Calculated properties

phonons alone in r2SCAN, at 300 K run on PdAu2Pb2 in #15 finished: electron mean free path λ at room temperature (r2SCAN) = 5.2 nm
phonons alone in r2SCAN, at 300 K run on Hf2TiC3 in #164 finished: electron mean free path λ at room temperature (r2SCAN) = 20.8 nm
phonons alone in r2SCAN, at 300 K run on Y3As2Se in Immm finished: electron mean free path λ at room temperature (r2SCAN) = 13.3 nm
phonons alone in r2SCAN, at 300 K run on Nb7B4C4 in #71 finished: electron mean free path λ at room temperature (r2SCAN) = 9.7 nm
phonons alone in r2SCAN, at 300 K run on Li2ThPt2 in #166 finished: electron mean free path λ at room temperature (r2SCAN) = 9.2 nm
phonons alone in r2SCAN, at 300 K run on Nb2Te2Se in #11 finished: electron mean free path λ at room temperature (r2SCAN) = 1.5 nm
phonons alone in r2SCAN, at 300 K run on Sc2NCl2 in #164 finished: electron mean free path λ at room temperature (r2SCAN) = 6.0 nm
phonons alone in r2SCAN, at 300 K run on LaY3Se4 in R-3m finished: electron mean free path λ at room temperature (r2SCAN) = 3.8 nm
phonons alone in r2SCAN, at 300 K run on Ni5GaS in #123 finished: electron mean free path λ at room temperature (r2SCAN) = 5.9 nm
phonons alone in r2SCAN, at 300 K run on HoPtAs in P63/mmc finished: electron mean free path λ at room temperature (r2SCAN) = 8.6 nm
phonons alone in r2SCAN, at 300 K run on TiWB2 in Amm2 finished: electron mean free path λ at room temperature (r2SCAN) = 18.1 nm
phonons alone in r2SCAN, at 300 K run on Y2Ni5Cu5 in #47 finished: electron mean free path λ at room temperature (r2SCAN) = 9.1 nm